First-principles data

With r²SCAN, we obtain for Sn_Ga near the a-Al$_{2}$O$_{3}$/a-InGa$_{3}$Zn$_{2}$O$_{8}$ interface (4.3 Å into the amorphous InGa3Zn2O8 from interface 1, at a site bonded to 4 O) (remark: one site in one model; shallow levels aren't counted; includes a wider rearrangement of the stack) a stable charge state across the a-InGa$_{3}$Zn$_{2}$O$_{8}$ band gap of 1 e.